Computed values

We ran DFT (PBEsol) on ZB Al₀.₈₃Sc₀.₁₇N containing 4.17% indium (cation basis) (fully relaxed, single Al₃₈Sc₈In₂N₄₈ SQS) (remark: not checked against measurements) and found that its energy relative to the wurtzite phase is 63.5 meV per formula unit.
We ran HSE06 on r2SCAN+rVV10 geometries on zinc blende GaN with Sc on 16.7% of the cation sites (stress-free, one quasi-random Ga40Sc8N48 cell) (remark: not checked against measurements) and found that its energy relative to the wurtzite phase is 23.3 meV per formula unit.
When layered hexagonal (held flat) GaN with Nd on 33.3% of the cation sites (stress-free, one quasi-random Ga32Nd16N48 cell) is calculated with r2SCAN+rVV10 (remark: not checked against measurements), the energy relative to the wurtzite phase is 300.5 meV per formula unit.
When ZnO, layered hexagonal, buckling suppressed by constraint, In dopant on 4.17% and compensating V_cation on 2.08% of cation sites (fully relaxed, single Zn₄₅In₂O₄₈ SQS) is calculated with DFT (PBEsol) (remark: not checked against measurements), the energy relative to the wurtzite phase is 97.1 meV per formula unit.